hexagonal Pt2Si (space group #194), at 3 GPa by PBEsol -> density of states within about 0.2 eV of the Fermi level 0.401 states/eV per atom
monoclinic CuAgZr4 (space group #12), +2.25% (010) biaxial strain, out-of-plane dimension fixed by LDA -> density of states within about 0.2 eV of the Fermi level 0.727 states/eV per atom